DFT results

At the r²SCAN level, strontium iodate (P-1, no. 2) shows a hole mass (at 3° from [1−10]) of 3.0 m_e and a hole mass (at 6° from [110]) of 29 m_e.
At the r²SCAN level, Sr2TaNb4O9 (P4/mmm, no. 123) shows a plasma frequency of 3.03 eV, a rms Fermi velocity of 5.76 ×10⁵ m/s, a resistivity times mean free path of 31.4 ×10⁻¹⁶ Ω m², a lowest plasma frequency of 0.91 eV, a highest plasma frequency of 3.66 eV and a resistivity times mean free path along best axis of 21.7 ×10⁻¹⁶ Ω m².
At the r2SCAN with spin–orbit coupling level, KCuZrS3 (Cmcm) shows a valence spin splitting of 0.00 meV, a valence spin splitting coefficient α of 0.00 eV Å, a conduction spin splitting of 0.00 meV and a conduction spin splitting coefficient α of 0.00 eV Å.
According to r2SCAN+rVV10 shifted to the HSE06 gap, C14H13AgF6N5P (P-1) has a refractive index at 589 nm (at 35° from a) of 1.52, a refractive index at 589 nm (at 13° from b) of 1.82 and a refractive index at 589 nm (at 29° from c) of 2.18.